Simulation summary

formula & space group & case & functional & remark & result \\
\hline
cubic intermetallic OsAl & Pm-3m, No. 221 & B_i diffusion, B surrounded by 4 Os and 1 Al at the rate-determining saddle point for three-dimensional diffusion & r2SCAN & - & nearest B–Os separation 1.87 Å; nearest B–Al separation 1.90 Å; distance from B to the nearest ideal Al lattice site 1.23 Å; B jump distance 2.12 Å \\
amorphous indium gallium zinc oxide with an atomic ratio of In:Ga:Zn = 10:1:1 & - & In atom (bonded to 5 O at 2.08 to 2.33 Å), pristine structure from quench run 1 & r²SCAN with semicore states & such values missed their lab check, which had only other elements; a learned potential made the glass & quadrupole coupling constant C_Q of ¹¹⁵In 401 MHz \\
Si on the Ni sublattice at the Σ7 (321)[-111] symmetric tilt GB of CsCl-ordered NiAl & - & one impurity atom per 0.92 nm² & r2SCAN & not checked against measurements & E_seg,min (from a substitutional site in bulk NiAl, negative if bound) -1.33 eV \\
amorphous In-Ga-Zn oxide (In:Ga:Zn = 1:3:2) & - & Ga atom (bonded to 4 O; to 5 O without the defect; 2.03 Å from the defect) at an O vacancy (charge +2; the missing O was bonded to 1 In, 1 Ga and 1 Zn; nearest metals Zn at 1.7 Å, Ga at 2.0 Å, In at 2.3 Å, Ga at 2.6 Å and Ga at 2.8 Å) & LAK on r²SCAN geometries & such values missed their lab check; a learned potential made the glass & ⁷¹Ga NMR quadrupolar coupling parameter C_Q 20.8 MHz \\